Simulation summary

| Crystal | Case | Method | Result |
|---|---|---|---|
| second intermediate in the aqueous cleavage of the Ge-N bond of GeF3-NHGe(OH)3 (a cluster model of the oxidised surface of a nitride of Ge) by H2O2 (keeping its O-O bond) | 3 further explicit waters, etchant at 1 mol/L, associative path; at this point: adduct | B3LYP-D4/C-PCM | Ge–N distance to the leaving group 1.843 Å; interatomic distance between Ge and O in the new bond 1.808 Å; angle between the newly formed bond and the leaving-group bond 121 deg |
| second transition state in the aqueous cleavage of the Ge-N bond of GeF3-NH2 (a cluster model of the oxidised surface of a nitride of Ge) by acid hydrolysis with H3O⁺ | 3 further explicit waters, etchant at 1 mol/L, associative path; at this point: H transfer | B3LYP-D4/C-PCM | Ge–N distance to the leaving group 1.863 Å; imaginary frequency (absolute value) 807 cm^-1 |
| fifth transition state in the aqueous cleavage of the Ge-N bond of GeF3-NHGe(OH)3 (a cluster model of the oxidised surface of a nitride of Ge) by H2O2 (keeping its O-O bond) | 3 further explicit waters, etchant at 1 mol/L, associative path; at this point: H transfer | B3LYP-D4/C-PCM | Ge–N distance to the leaving group 2.041 Å; imaginary frequency (absolute value) 358 cm^-1 |